Simulation summary

- hydroxylated m-ZrO2(-111) at a bridging OH coverage of 4.5 nm⁻², Cl atom (in Cl3Hf; bonded to Hf, and to Zr of the surface; accepting an H bond from O) of the adsorbed product of the step O-H* + HfCl4 → O-HfCl3* + HCl, θ = 0.75 nm⁻²: HSE06 ΔSCF on r²SCAN+rVV10 geometries (remark: not checked against measurements; the product may have lower forms) Cl 2p3/2 binding energy shift relative to Cl bonded to Hf in gas-phase HfCl4 -2.67 eV
- zincblende zinc selenide (space group F-43m), F substituting for Se (FSe): G0W0 from r²SCAN + r²SCAN relaxation energies (remark: the host's gap may be too narrow; not converged with the cell's size; not checked against measurements) trap level Et − Ev (+1/-1) 2.29 eV
- tetragonal HfO2 in P42/nmc with Al at 6.25% of the cation sites, compensating O vacancies at 1.56% and non-compensating O vacancies at 3.12% of the O sites, cell and ions relaxed to zero stress, single Hf30Al2O61 SQS cell: LDA (remark: not checked against measurements; the tetragonal cell is distorted, and is tetragonal only on average) ε∞ (mean) 5.46
- interstitial O near the interface of amorphous SiO2 on amorphous InGaZnO4, 3.0 Å into the amorphous InGaZnO4 from interface 2, bonded to 1 In + 1 O at charge +1, bonded to 3 In at charge -2, Fermi level at the VBM of amorphous InGaZnO4, against O2 molecules: HSE (remark: one site in one model; not converged with the cell's size; its depth differs with its charge; not checked against measurements) defect formation energy in charge state -2 5.16 eV
- non-crystalline In–Ga–Zn oxide with [In]:[Ga]:[Zn] = 5:1:6, Zn atom (bonded to 4 O; 3.90 Å from the defect) at an O vacancy (charge 0; the missing O was bonded to 1 In and 3 Zn; nearest metals In at 1.5 Å, Zn at 1.8 Å, Zn at 1.9 Å, Zn at 2.6 Å and Zn at 3.0 Å): r²SCAN (remark: not checked against measurements; a learned potential made the glass; with the core hole its sign may differ) Zn 1s XPS binding energy shift (initial-state approximation) referenced to the mean of all Zn sites in the defect-free film -0.03 eV, initial-state contribution to the Zn 1s binding energy shift, referenced to the same atom with no defect present -0.10 eV
- monoclinic HfO2 (space group P21/c), Mo on Hf's site, in its lowest form at each charge: r²SCAN (remark: not checked against measurements) trap level Et − Ev (+1/0) 2.02 eV, pressure dependence of the (+1/0) level above EV, d(ET − EV)/dP 13 meV/GPa, pressure coefficient of the energy separation from the (+1/0) level up to the CBM -8 meV/GPa
- Ge (space group Fd-3m), interstitial He at the intrinsic stacking fault on (111), charge 0: PBEsol on rescaled r²SCAN geometries (VASP) (remark: not checked against measurements) segregation energy for the most stable site in the planar fault, with negative values meaning binding -0.239 eV
- H⁻ loss from gaseous InH3(py) upon electron attachment to leave InH2(py), py: pyridine: CCSD(T)//ωB97X-D3(BJ) (remark: not checked against measurements) reaction threshold energy from thermochemistry at 0 K 2.43 eV
- fourth transition state in the aqueous cleavage of the Si-O bond of Si(OSiH3)(OH)2-OSiH3 (a cluster model of SiO2) by water (helped by F⁻), 3 further explicit waters, etchant at 1 mol/L, associative path; at this point: Si-O breaks: B3LYP-D4/C-PCM length of the Si–O bond to the leaving group 2.217 angstrom, magnitude of the imaginary frequency ν‡ 101 cm^-1
- bare Cu(111) versus methylated amorphous SiO2 (a model of SiOCH), with 2.8 Si-CH3 and 1.4 OH per nm², initial uptake of bis(ethylcyclopentadienyl)ruthenium after the inhibitor aniline (100 Pa; a layer with a one-molecule gap in each cell wherever it stays), precursor at 10 Pa: transition-state theory on r²SCAN+rVV10 (no better than guessing on published processes) (remark: this method missed its lab check on sticking probabilities; first steps on ideal surfaces, not a film's selectivity; one patch of a glass that a learned potential made; the slab may have a lower form; this approach missed its lab check on selectivity; uptake on Cu(111) is rough; uptake on SiOCH is rough) orders of magnitude by which uptake on Cu(111) is faster than on SiOCH at 250 °C 0.2, orders of magnitude by which uptake on Cu(111) is faster than on SiOCH at 350 °C 12.6
- gas-phase dissociative electron attachment e⁻ + InCl(NMe2)2 → In(NMe2)2 + Cl⁻: PBE0-D3(BJ)//ωB97X-D3(BJ) (remark: not checked against measurements) reaction threshold energy from thermochemistry at 0 K 0.41 eV
- [Ru(H2O)6]³⁺ + C3H4N2 ⇌ [Ru(C3H4N2)(H2O)5]³⁺ + H2O in water, ligand, in any protonation state: pyrazole: ωB97M-V/C-PCM//B3LYP-D4 with no outer waters (remark: the same calculation in ωB97M-V/SMD missed its lab check) binding constant expressed as log10 K at 25 °C 12.1
- indium zinc oxide (amorphous, 1 In per 1 Zn), O atom (of a hydroxyl; neighbours In at 2.15 Å (which has 6 O), In at 2.24 Å (5 O), In at 2.36 Å (6 O); H at 1.065 Å; 1.06 Å from the defect) at interstitial H (charge +1; as a hydroxyl; nearest metals In at 2.6 Å, In at 2.6 Å, In at 2.7 Å, In at 2.8 Å and In at 2.8 Å): HSE06 ΔSCF on r²SCAN geometries (remark: a learned potential made the glass; includes a lasting rearrangement of the glass; without the cell's charged background, about 0.2 eV higher per unit of positive charge) O 1s core-level binding energy shift relative to the O average in the defect-free film 1.13 eV
- aqueous cleavage of the Si-O bond of Si(OH)3-OCH3 (a cluster model of deposited SiO2) by water, associative reaction in pure water with 3 more waters included explicitly: LC-ωPBE-D3(BJ)/SMD//B3LYP-D4 (remark: this method missed its lab check) Gibbs energy of activation at 25 °C taken as the largest increase from the reactants or any preceding minimum 87.2 kJ mol⁻¹, per-bond log10 TST rate (rate in s⁻¹) in water alone at T = 25 °C -2.5
- SiO2-covered Si3N4 (model 2), N atom (bonded to 3 Si at 1.75 to 1.79 Å; 1.8 Å from the defect's centre; 1.3 Å into the amorphous Si3N4 from the interface) at a Si dangling bond (backed by three N) (charge 0; spin moment 1 μB; 2.4 Å into the amorphous Si3N4 from the interface) in a stack: PBEsol ΔSCF on HSE06 geometries (remark: atoms' shifts narrowly missed their lab check; one small model of the interface; the mean of any spin-split line) N 1s binding energy shift relative to the average inside the defect-free amorphous Si3N4 0.30 eV
- the aqueous cleavage of the Si-H bond of Si(OH)2F-H by water, 3 further explicit waters, in pure water, associative path: ωB97M-V/SMD//B3LYP-D4 (remark: this method missed its lab check) Gibbs energy of activation at 25 °C taken as the largest increase from the reactants or any preceding minimum 85.8 kJ mol⁻¹, per-bond log10 TST rate (rate in s⁻¹) in water alone at T = 25 °C -2.2
- silicon nitride (space group P6_3/m), β-Si3N4 prototype, compression ∥ [2-1-10], all other σij = 0: RPBE (remark: the structure may change to another form before the highest stress) true stress in compression at 16% strain 36.0 GPa, true stress in compression at 16.2% strain 36.4 GPa, true stress in compression at 16.5% strain 37.2 GPa, true stress in compression at 17% strain 38.3 GPa, true stress in compression at 17.5% strain 39.4 GPa, true stress in compression at 18% strain 39.9 GPa
- amorphous organosilicate dielectric (SiCOH) averaging 0.33 methyl groups per silicon atom (simulated as Si30C10O55H30), reaction Si-O + HCl → Si-Cl + H-O of one molecule with one Si-O bond, one 1.63 Å bond chosen for a low-energy final state, first coordination shell 3 O + 1 C around the attacked Si and 2 Si around the leaving O, whose bond angle is 151°: transition-state theory on r²SCAN+rVV10 (remark: not checked against measurements; the glass is a bond-switching model; may be several orders of magnitude too high; rough, as the saddle's unstable mode wasn't resolved; no tunnelling or back reaction) lg k at 25 °C (rate constant k in s⁻¹, reactant molecule already beside the bond) -8.4, lg r at 25 °C (reaction frequency r per bond in s⁻¹, gas uptake equilibrated at 1 bar) -14.4
- the gas-phase reaction VO(OiPr)3 + NH3 → VO(NH2)(OiPr)2 + iPrOH: transition-state theory on r²SCAN-D4//PBE0-D3(BJ) (remark: not checked against measurements; the barrier from the reactants' complex may be much higher) log10 of the pseudo-first-order rate coefficient (s⁻¹) at 200 °C under 100 Pa of the co-reactant -5.5, log10 of the pseudo-first-order rate coefficient (s⁻¹) at 300 °C under 100 Pa of the co-reactant -4.0, log10 of the pseudo-first-order rate coefficient (s⁻¹) at 400 °C under 100 Pa of the co-reactant -2.9
- gaseous SnCl(OH)2, name: chlorodihydroxotin: ωB97X-D3(BJ) ZPVE 0.734 eV, min. harmonic vib. freq. 81 cm^-1, maximum harmonic vibrational wavenumber 3878 cm^-1
- hydroxylated α-Al2O3(0001), with 15.3 bridging OH per nm², F atom (in F3Mo; bonded to Mo; accepting an H bond from O; one of 3 alike) of the adsorbed product of the step O-H* + (O)2MoF4* → (O)3MoF3* + HF (earlier: MoF6 binds at O-H and loses F as HF, then the grafted group loses F as HF to another O-H), coverage 0.73 per nm²: r²SCAN on r²SCAN+rVV10 geometries (remark: the product may have lower forms) ground-state Bader charge of F -0.68 e, QTAIM charge of F in the presence of the core hole, including the hole's charge 0.01 e, adsorbate Bader electron gain in the core-hole state (overstates charge transfer) 0.40, spread of the F 1s initial-state shifts across like atoms (highest minus lowest) 0.31 eV
- NiH (space group Fm-3m): rev-vdW-DF2 (remark: not checked against measurements) formation energy -0.03 eV atom⁻¹; vs measured: formation enthalpy -4.4 kJ/mol
- rhodium metal (space group Fm-3m), Ru in solid solution: optB86b-vdW on r²SCAN geometries (remark: the same calculation in r2SCAN missed its lab check on differences between solutes) equilibrium activation enthalpy of vacancy-assisted diffusion, with its most stable site as the zero of energy 4.24 eV
- silylation channel of the gas-phase WBr5 + SiH4 reaction leading to W(SiH3)Br4 + HBr: transition-state theory with Eckart tunneling on PW6B95-D3(BJ)//ωB97X-D3(BJ) (remark: not checked against measurements; a structure keeps a stray imaginary mode; strong spin-orbit coupling is left out) log10(k∞/cm³ molecule⁻¹ s⁻¹) at 100 °C -25.8, log10(k∞/cm³ molecule⁻¹ s⁻¹) at 200 °C -23.0, log10(k∞/cm³ molecule⁻¹ s⁻¹) at 300 °C -21.2, log10(k∞/cm³ molecule⁻¹ s⁻¹) at 400 °C -19.9
- H2O adsorbed on bare cubic TaN(100), distorted, coverage 0.65 per nm², intact: rev-vdW-DF2 (remark: the thin slab distorts; the surface is metastable, as it has a lower form; at best metastable, as a reacted form is lower in r2SCAN+rVV10) shortest O(adsorbate)-Ta(surface) bond length 2.27 angstrom
- diamond cubic silicon (space group Fd-3m), substitutional Mn impurity (MnSi), charge state 0, 3 unpaired spins, defect concentration 1e20 cm⁻³: HSE06 (partly with r²SCAN force constants) + T-matrix and Boltzmann transport (remark: the same calculation in r2SCAN missed its lab check; leaves out scattering by the defect's spin or reorientation; rough, as its electronic state depends on the k-points) mean phonon-defect scattering rate τ⁻¹ at 1 THz from the force-constant perturbation VK alone 4.7 ns⁻¹, mean phonon-defect scattering rate τ⁻¹ at 1.5 THz from the force-constant perturbation VK alone 66 ns⁻¹, mean phonon-defect scattering rate τ⁻¹ at 2 THz from the force-constant perturbation VK alone 680 ns⁻¹, mean phonon-defect scattering rate τ⁻¹ at 3 THz from the force-constant perturbation VK alone 270 ns⁻¹, mean phonon-defect scattering rate τ⁻¹ at 4 THz from the force-constant perturbation VK alone 170 ns⁻¹, mean phonon-defect scattering rate τ⁻¹ at 6 THz from the force-constant perturbation VK alone 130 ns⁻¹
- the gas-phase dissociation MoCp(allyl)⁻ → MoCp + allyl⁻: ωB97M-V//ωB97X-D3(BJ) (remark: not checked against measurements; a ground state's spin is unsure) dissociation energy D_0 3.95 eV
- cubic rocksalt (B1) GaN with 4.17% erbium substitution on the cation sublattice, cell and ions relaxed to zero stress, single Ga46Er2N48 SQS cell: r²SCAN (remark: the same calculation in r2SCAN+rVV10 missed its lab check) energy referenced to the wurtzite polymorph 876.6 meV per formula unit
- Si2Cl6/IrSi(011), Si-terminated, axes b < a < c: optB88-vdW//rev-vdW-DF2 (remark: the same calculation in rev-vdW-DF2 missed its lab check on binding energies) harmonic ΔG_ads at 200 °C, 10 Pa 0.58 eV, harmonic ΔG_ads at 300 °C, 10 Pa 0.84 eV, harmonic ΔG_ads at 400 °C, 10 Pa 1.09 eV
- gas-phase dissociative electron attachment e⁻ + BH2(NHtBu) → BH(NHtBu) + H⁻: ωB97M-V//ωB97X-D3(BJ) (remark: not checked against measurements) reaction threshold energy from thermochemistry at 0 K 3.77 eV
- F_O in amorphous In-Ga-Zn-O (In:Ga:Zn = 2:1:2), where the host O had one 1.82 Å bond to Ga and three bonds to In of 2.17, 2.27 and 2.31 Å: r²SCAN (remark: a learned potential made the glass; not checked against measurements; one site in one model) energy of reaction of ½F2 with the oxygen vacancy of charge 0 to give a filled site of charge +1 (Fermi level at the bottom of the conduction band, negative if energetically favourable) -4.73 eV, energy of reaction of ½F2 with the oxygen vacancy of charge +2 to give a filled site of charge +1 (Fermi level at the bottom of the conduction band, negative if energetically favourable) -4.40 eV
- the gas-phase dissociative electron attachment e⁻ + GaCl2(NMe3) → GaCl2⁻ + NMe3: ωB97M-V//ωB97X-D3(BJ) (remark: not checked against measurements) reaction threshold energy from thermochemistry at 0 K -1.90 eV